First-principles data

formula  space group  system  theory  result
monoclinic NiPt7Si8  Pm  substitutional Ga impurity at the Pt site (Ga_Pt) (site 7 of 7), substituted fraction x = 1/14  PBEsol  energy of substitution 2.88 eV
tetragonal CuPd7P2 (100)  I4/mmm  5.8 Å thick  LDA  work function Φ 5.02 eV